Calculated properties

compound	system	method	remark	ligand C–Fe Wiberg bond order	minimum Fe–water Wiberg bond order	maximum iron–water bond order (Wiberg)
aqueous species Fe(CN)₂(H₂O)₄⁺	octahedral, sextet, ligand bound by 2 C; ligand, in any protonation state: cyanide	ωB97M-V/SMD//B3LYP-D4 with no outer waters	-	0.41	0.18	0.23
[Fe(CN)₃(H₂O)₃]− in water	octahedral, quintet, ligand bound by 3 C; ligand, in any protonation state: cyanide	ωB97M-V/SMD//B3LYP-D4 with no outer waters	a species may have a lower form	0.30	0.10	0.11